Li<sub>2</sub>AgGe in R-3m by r2SCAN → permittivity at 633 nm (ε1) -7.3, permittivity at 633 nm (ε2) 6.9
Ti<sub>2</sub>MnIr in Fm-3m by r2SCAN → permittivity at 633 nm (ε1) 24, permittivity at 633 nm (ε2) 42
BaSc4O6 in Cmcm by r2SCAN → permittivity at 633 nm (ε1) -0.22, permittivity at 633 nm (ε2) 1.8
La<sub>2</sub>Au<sub>3</sub>Zn<sub>4</sub>Ga in P-4m2 by r2SCAN → permittivity at 633 nm (ε1) -8.4, permittivity at 633 nm (ε2) 14
Sc<sub>4</sub>NiPd<sub>2</sub>Ag in R-3m by r2SCAN → permittivity at 633 nm (ε1) -3.0, permittivity at 633 nm (ε2) 7.1
Ti6FeCo in I4/mmm by r2SCAN → permittivity at 633 nm (ε1) 2.0, permittivity at 633 nm (ε2) 23
La<sub>2</sub>Ru<sub>2</sub>Al in Cmce by r2SCAN → permittivity at 633 nm (ε1) 3.9, permittivity at 633 nm (ε2) 28
Hf2NiPd3 in P4mm by r2SCAN → permittivity at 633 nm (ε1) 5.0, permittivity at 633 nm (ε2) 10